Q: What does hybrid DFT (HSE06) give for Ce2NOCl [P3m1] (P3m1 atomic arrangement with 100% mixed pairs) (remark: doubtful)?
A: The computed energy gap is 1.72 eV.

Task: estimate the rev-vdW-DF2 result for HfSbS4 [C2/m].
Answer: density of states within about 0.2 eV of the Fermi energy 0.306 states/eV per atom